r2SCAN+rVV10 run on Ag3F4 (space group R-3m), (11-23) slab (remark: perhaps lowered by a distortion) finished: surface energy γ = 0.6 J/m²
r2SCAN+rVV10 run on MnVW4Se12 (space group P-6), (0001) slab finished: surface energy γ = 0.2 J/m²
r²SCAN run on PbAl2S3 (space group P-3m1), (0001) slab finished: surface energy γ = 0.0 J/m²
r²SCAN run on Pt2Sb (space group Pnma), (110) slab finished: surface energy γ = 0.5 J/m²
r²SCAN run on geikielite (MgTiO3) (space group R-3), (10-17) surface finished: surface energy γ = 1.2 J/m²
r²SCAN run on IrCuBe2 (space group Fm-3m), (110) surface finished: surface energy γ = 2.0 J/m²
r²SCAN run on Cd2SiO4 (space group Pnma), (120) surface finished: surface energy γ = 1.1 J/m²
r²SCAN run on CaLaAg3 (space group Cmcm), (131) slab finished: surface energy γ = 0.7 J/m²
r²SCAN run on Ta2Ni21B6 (space group Fm-3m), (100) surface, no spin finished: surface energy γ = 2.8 J/m²
r²SCAN run on Ta2C (space group P3m1), (0001) slab finished: surface energy γ = 2.9 J/m²
r²SCAN run on Pt5Ga3 (space group Cmmm), (100) slab finished: surface energy γ = 1.4 J/m²
r²SCAN run on La2CrRuO6 (space group P21/c), (112) slab finished: surface energy γ = 1.3 J/m²
r²SCAN run on ZnAl3GeN5 (space group P21), (102) surface finished: surface energy γ = 2.1 J/m²
r2SCAN+rVV10 run on Ba2In2Se5 (space group Pna21), (101) slab (remark: perhaps lowered by a distortion) finished: surface energy γ = 0.5 J/m²
r²SCAN run on LaYCoAlO6 (space group Pc), (11-3) surface, no spin finished: surface energy γ = 1.6 J/m²
r²SCAN run on CoCrO3 (space group R3c), (0001) slab finished: surface energy γ = 1.8 J/m²
r2SCAN+rVV10 run on MnIn22SiAs8Se24 (space group Cm), (001) slab (remark: may be polar) finished: surface energy γ = 0.6 J/m²
r²SCAN run on Ta3NbGa2C (space group Fd-3m), (211) slab finished: surface energy γ = 2.4 J/m²
r²SCAN run on BeIn2O4 (space group Pnma), (121) slab finished: surface energy γ = 1.4 J/m²
r2SCAN+U+rVV10 run on Fe2Mo3O12 (space group P-1), (001) slab finished: surface energy γ = 0.5 J/m²
r²SCAN run on Ir4GeSb3 (space group P21/m), (011) surface finished: surface energy γ = 1.1 J/m²
r²SCAN run on HfW2B3 (space group Pnma), (102) surface finished: surface energy γ = 2.9 J/m²
r²SCAN run on SrTi3O7 (space group P21/m), (11-1) slab finished: surface energy γ = 1.0 J/m²
r²SCAN run on AgMg2GaS4 (space group I-42m), (112) slab finished: surface energy γ = 0.8 J/m²